Computed values

Within PBEsol on HSE06 geometries, a Si dangling bond (backed by three Si, a centre of the Pb family) (charge -1; 0.3 Å into the Si from the interface; nearest its centre are Si at 0.0 Å, Si at 2.4 Å and Si at 2.4 Å) in a stack of SiO2/Si(111) (remark: atoms' shifts narrowly missed their lab check; one small model of the interface) is found to have an initial-state O 1s binding-energy shift caused by the defect (one atom 3.9 Å from the defect's centre) of -0.36 eV, an initial-state O 1s binding-energy shift caused by the defect (mean over 2 atoms 4.0 Å from the defect's centre) of -0.36 eV and an initial-state Si 2p binding-energy shift caused by the defect (mean over 3 atoms 4.1 Å from the defect's centre) of -0.40 eV.

A surface Ta atom (bonded to 5 N, and to C of the adsorbate; 0.6 Å below the adsorbate-free surface's top heavy atom; one of 2 alike) beside intact adsorbed hexafluoroacetylacetone (enol) on distorted form of the adsorbate-free c-TaN(100) surface (θ = 0.65 nm⁻²) was studied in r2SCAN ΔSCF on r2SCAN+rVV10 geometries (remark: its lab check passed, but had no case like this; the thin slab distorts; the surface is metastable, as it has a lower form; the slab is probably too thin, so it may be 0.4 eV off), where its core-level Ta 4f7/2 binding-energy shift (relative to the substrate's own line) equals -0.21 eV, its initial-state part of the Ta 4f7/2 shift (relative to the substrate's own line) equals -0.30 eV and its final-state (screening) part of the Ta 4f7/2 shift (relative to the substrate's own line) equals 0.09 eV.

The band of the scissor of NH2 bonded to Si (2 modes per cell) at the reacting site after the step N-H* + HfCl4 → N-HfCl3* + HCl on (NH2 + H)/Si(100)-(2×1) with one pair on every dimer and all pairs oriented alike along the row (in-plane cell area of 1.2 nm²) was studied in r2SCAN+rVV10 (remark: the product may have lower forms), where its harmonic wavenumber (intensity-weighted mean) equals 1567 cm-1 and its harmonic wavenumber with D in place of H equals 1161 cm-1.

Within ωB97M-V//ωB97X-D3(BJ), gaseous Hf(NH2) (name: amidohafnium) (remark: spin-contaminated) is found to have a change in the cation's energy on relaxing from the neutral's geometry of -0.13 eV.

Within r2SCAN+rVV10, polar orthorhombic Pca2₁ HfO2 with Al on an Hf site paired with a vacant O site at the 180° domain wall on (100) (with the tetragonal pattern reversed and the polar layers in register, charge +1, defect at (0, 0, 0) and (-0.25, -0.25, 0.25) of the non-polar parent's cell, 3-fold O site, one defect per 51 Å² of wall) (remark: not checked against measurements; uncorrected for its images' field, which can attract the wall) is found to have a size of its energy difference between the two domains of 0.002 eV.

Within RPBE ΔSCF on r2SCAN+rVV10 geometries, a surface Al atom (bonded to 6 Ni and 2 Al, and to N of the adsorbate; 0.2 Å above the adsorbate-free surface's top heavy atom) beside intact adsorbed pyridine on clean NiAl(110) (θ = 1.08 nm⁻²) (remark: its lab check passed, but had no case like this) is found to have a core-level Al 2p3/2 binding-energy shift (relative to the substrate's own line) of 0.31 eV.

the surface step AlH2(N(CH3)3)* → AlH(N(CH3)3)* + H* on the Al/Ir-terminated IrAl(110) surface was studied in harmonic transition-state theory on rev-vdW-DF2 (remark: this method missed its lab check on barriers; a bond is so stretched that an adsorbate may be little more than its pieces), where its log10 of the forward rate constant in s⁻¹ (200 °C) equals 11.4, its log10 of the forward rate constant in s⁻¹ (300 °C) equals 11.7, its log10 of the forward rate constant in s⁻¹ (400 °C) equals 11.9 and its log10 of the backward rate constant in s⁻¹ (300 °C, per site at unit coverages) equals 9.5.

Tetrakis(dimethylamido)hafnium adsorbed on a full inhibitor layer of acetylacetone (enol) (bound by Hacac + OH* → C5H7O2* + H2O; 2.0 per nm²), less one molecule per cell, on amorphous TiO2 with 4.1 OH per nm² (1.46 nm² cell) was studied in r2SCAN+rVV10 (remark: one patch of a glass that a learned potential made), where its shortest distance from the molecule's Hf to the surface's O equals 2.27 Å, its shortest distance from the molecule's N to the surface's Ti equals 2.17 Å, its height of the precursor's Hf above the undisturbed layer's top heavy atom equals -0.7 Å and its net Bader charge of the adsorbed molecule equals 0.20 e.

an isolated system of one neutral arsenic atom and one neutral antimony atom (pair energy minus the sum of the isolated-atom energies, lowest state found) was studied in scalar-relativistic CCSD(T) (remark: not checked against measurements), where its interaction energy (1.4 Å apart) equals 32.50 eV, its interaction energy (1.5 Å apart) equals 20.30 eV, its interaction energy (1.6 Å apart) equals 11.94 eV, its interaction energy (1.8 Å apart) equals 2.414 eV, its interaction energy (2 Å apart) equals -1.636 eV and its interaction energy (2.2 Å apart) equals -2.968 eV.

Within r2SCAN on r2SCAN+rVV10 geometries, a C atom (bonded to 2 H and C, and to 2 Mo of the surface) of intact adsorbed C2H4 on bare Mo(110) surface (θ = 0.89 nm⁻²) (remark: at best metastable, as a reacted form is lower) is found to have a Bader charge of C (ground state) of -0.43 e, a Bader charge of C (with the core hole, counting its charge) of -1.21 e and an adsorbate's gain of Bader electrons with the core hole (which overstates the charge transfer) of 0.70.

nitrogen substituting for oxygen in amorphous indium gallium oxide with In:Ga = 1:1 (charge -1, as a nitride ion, with N bonded to Ga at 1.84 Å, In at 2.06 Å, In at 2.06 Å) was studied in r2SCAN (remark: a learned potential made the glass), where its highest harmonic wavenumber of the defect's atoms, with the host held equals 742 cm-1 and its Bader charge of that N equals -1.51 e.

Within HSE06, Zn0.67Mg0.33O (wurtzite), In content 8.33% of cation sites, compensating cation vacancies 4.17% of cation sites (zero stress, one Zn26Mg16In4O48 special quasirandom structure (SQS), single-domain) (remark: the same calculation in r2SCAN+rVV10 missed its lab check) is found to have a piezoelectric constant d33 of 46.5 pm/V, a piezoelectric constant d31 of -15.2 pm/V, a piezoelectric constant d15 of -6.9 pm/V and a piezoelectric constant d33,f of a clamped film (along c) of 21.12 pm/V.

Within ωB97M(2)//PBE0-D3(BJ), the gas-phase reaction Sn(NHMe)4 → SnH(NHMe)3 + HN=CH2 (remark: not checked against measurements) is found to have a reaction enthalpy at 298 K of 111.8 kJ/mol.

cubic Al (Fm-3m, cubic) was studied in RPBE on rescaled r2SCAN geometries (remark: not checked against measurements), where its bulk ballistic conductance per area at 300 K (along [110]) equals 1.44 ×10¹⁵ S/m².

Within HSE06, nitrogen substituting for oxygen in amorphous indium zinc oxide with In:Zn = 1:3 (on a fourfold-coordinated O site with Zn (1.97, 1.99, 2.06 Å) and In (2.22 Å) neighbors in the pristine host) (remark: a learned potential made the glass; not checked against measurements, and a related check on crystals missed; the RPA puts such levels lower in energy; one site in one model) is found to have a transition level below conduction band (+1/-1) of 0.75 eV.

An O atom (bonded to 3 In and 1 Ga; 2.81 Å from the defect) at an O vacancy holding one H (charge -1; as H on metal; the missing O was bonded to 2 In and 2 Zn; nearest metals Zn at 1.5 Å, In at 2.1 Å, In at 2.2 Å, Zn at 2.4 Å and In at 3.4 Å) in a-InGaZnO (In:Ga:Zn = 2:1:1) was studied in r2SCAN (remark: not checked against measurements; a learned potential made the glass; it may ionize in a larger cell; metals trap two of the electrons, and in HSE06 such forms are almost never as stable as charge +1; without the cell's charged background, about 0.2 eV higher per unit of positive charge; with the core hole its sign may differ), where its initial-state O 1s binding-energy shift (relative to its element's mean in the defect-free film) equals 0.44 eV and its initial-state O 1s binding-energy shift (relative to the same atom without the defect) equals 0.01 eV.

the gas-phase dissociation W(OMe)2 → W(OMe) + OCH3 was studied in B2GP-PLYP-D3(BJ)//ωB97X-D3(BJ) (remark: not checked against measurements; a ground state's spin is unsure), where its bond dissociation energy at 0 K equals 5.37 eV.

Within transition-state theory on HSE06-D3(BJ)//r2SCAN+rVV10, the reaction [C5H13O2Si]* + HfCp(NMe2)3 → NMe2* + [C5H13O2Si]Hf(C5H5)(NMe2)2* (HfCp(NMe2)3 = (cyclopentadienyl)tris(dimethylamido)hafnium) at a full inhibitor layer of trimethoxy(propyl)silane (bound by Si(nPr)(OMe)3 + H* → SiC5H13O2* + CH4O; 2.5 per nm²) on amorphous HfO2 with 6.7×10¹⁴ OH/cm² (at a gas pressure of 10 Pa, in a 1.19 nm² simulation cell) (remark: not checked against measurements; from a constrained structure, not a true saddle; one patch of a glass that a learned potential made; the final products' energy is unknown; with estimated vibrations) is found to have a log10 of the net rate per site in s⁻¹, ignoring competing reactions (150 °C) of -37.7, a log10 of the net rate per site in s⁻¹, ignoring competing reactions (250 °C) of -31.8 and a log10 of the net rate per site in s⁻¹, ignoring competing reactions (350 °C) of -27.9.

an adlayer of Cp on Al-terminated θ-CuAl2(001) (in-plane cell area 1.83 nm²) was studied in rev-vdW-DF2 (remark: lies above a mixture of thinner and denser layers in rev-vdW-DF2), where its work function (3.3 per nm²) equals 4.12 eV and its mean Bader charge per adsorbate (3.3 per nm²) equals -1.12 e.

near-interfacial V_O defect with one S atom added, a-HfO2 on a-In3GaZn2O8 (0.5 angstroms inside the In3GaZn2O8 (amorphous) from interface 1) was studied in TASK (remark: one site in one model; the glass itself may hold the carrier; the same calculation in HSE06 missed its lab check), where its transition level above valence band of amorphous In3GaZn2O8 (+2/0) equals 0.24 eV.

Within r2SCAN, wurtzite AlN with Sc on 41.7% of the cation sites ((0001) film at 0% biaxial strain, one quasi-random Al28Sc20N48 cell, single domain) (remark: not checked against measurements; functionals disagree widely) is found to have a piezoelectric constant d33,f of a clamped film (along its normal) of 15.36 pm/V.

An F atom (bonded to Si of the surface) of reacted WF6 (split into F5W (on Si) and F (on Si)) on pristine NiSi(010) in the Pnma setting with b as the smallest lattice parameter (θ = 0.89 nm⁻²) was studied in PBEsol ΔSCF on r2SCAN+rVV10 geometries (remark: its lab check passed, but had no case like this; the thin slab distorts; the surface is metastable, as it has a lower form; other products may be lower), where its core-level F 1s binding energy (from the Fermi level, calibrated to one measured line) equals 685.01 eV.

The reaction O-H* + Ru(EtCp)2 → O-Ru(EtCp)* + EtCpH (Ru(EtCp)2 = bis(ethylcyclopentadienyl)ruthenium) at a full inhibitor layer of tris(dimethylamino)(methyl)silane (bound by SiMe(NMe2)3 + H* → SiC5H15N2* + C2H7N; 0.7 per nm²) on methylated amorphous SiO2 (a model of SiOCH), with 2.8 Si-CH3 and 1.4 OH per nm² (1.45 nm² cell) was studied in rev-vdW-DF2//r2SCAN+rVV10 (remark: not checked against measurements; one patch of a glass that a learned potential made; the slab may have a lower form), where its transition-state energy (relative to the separated reactants) equals 1.77 eV, its activation barrier (from the adsorbed state) equals 2.41 eV, its shift of the transition-state energy by the inhibitor (inhibited less uninhibited surface, each at its best site) equals 0.57 eV, its reaction energy (from the separated reactants to the adsorbed products) equals 1.01 eV and its reaction energy (from the separated reactants to the separated products) equals 2.48 eV.

Within LAK on r2SCAN geometries, an O atom (bonded to 2 In, 1 Ga and 1 Zn; 3.05 Å from the defect) at an O vacancy (charge +2; the missing O was bonded to 1 In and 2 Ga; nearest metals Ga at 2.2 Å, In at 2.5 Å, Ga at 2.7 Å, Ga at 3.2 Å and In at 3.7 Å) in amorphous InGaZnO4 cooled from the melt at 3 K/ps (remark: such values missed their lab check; a learned potential made the glass; includes a lasting rearrangement of the glass; the sign means little, as η is near 1) is found to have a quadrupole coupling C_Q of ¹⁷O of 2.70 MHz.